Calculated properties

Ca2 Fe1 O6 Tc1 (space group P21/c, #14) by r2SCAN -> largest atomic moment 3.69 μB, magnetisation 0.00 T, size of the spin polarisation at Fermi level 0.0 %
Au1 Br6 Cr1 Cs2 (space group I4/mmm, #139) by r²SCAN+rVV10 -> largest atomic moment 3.03 μB, magnetisation 0.00 T, lead of parallel spins over the best other order -29 meV per magnetic atom
ScCo4Zn (space group F-43m) by r2SCAN -> largest atomic moment 1.76 μB, magnetisation 0.89 T, size of the spin polarisation at Fermi level 55 %, lead of parallel spins over the best other order 80.3 meV per magnetic atom
Co1 Mg1 Rh2 (space group Fm-3m, #225) by r2SCAN -> largest atomic moment 2.44 μB, magnetisation 0.81 T, size of the spin polarisation at Fermi level 81 %, lead of parallel spins over the best other order 60 meV per magnetic atom
Ni9 Sn1 (space group P4/mmm, #123) by r2SCAN (remark: the magnetic order is undecided) -> largest atomic moment 0.87 μB, magnetisation 0.50 T, size of the spin polarisation at Fermi level 62 %, lead of parallel spins over the best other order 0.0 meV per magnetic atom
cobaltous sulfide (CoS) (space group F-43m, #216) by HSE06 -> largest atomic moment 2.50 μB, magnetisation 0.00 T, lead of parallel spins over the best other order -105 meV per magnetic atom
Cu1 F8 V1 (space group P2/c, #13) by r²SCAN+U (remark: the magnetic order is undecided) -> largest atomic moment 1.20 μB, magnetisation 0.19 T, lead of parallel spins over the best other order 0.0 meV per magnetic atom
FePd10Al (space group P3m1) by r2SCAN -> largest atomic moment 3.57 μB, magnetisation 0.37 T, size of the spin polarisation at Fermi level 44 %, lead of parallel spins over the best other order 54 meV per magnetic atom